Compound & Case & Method & Remark & Reaction energy per molecule (from the uncoated surface and the gas, negative if favourable) [eV] \\
\hline
pristine (110) surface of rutile TiO$_2$ & ordered monolayer of the thiol C6H6S (R-SH → RS* + H*, R = phenyl, H* on a surface anion), areal density 2.61 nm⁻², 1-molecule supercell & BEEF-vdW on rev-vdW-DF2 geometries & not checked against measurements; sensitive to the slab's thickness & -0.66 \\
clean Rh(111) single-crystal surface & ordered monolayer of the amine C6H7N (R-NH2 → RNH2*, R = phenyl), areal density 3.22 nm⁻², 1-molecule supercell & optB88-vdW on rev-vdW-DF2 geometries & not checked against measurements & -1.44 \\